First-principles data

monoclinic KI2 [C2/m] by RS-DDH -> calculated bandgap 3.3 eV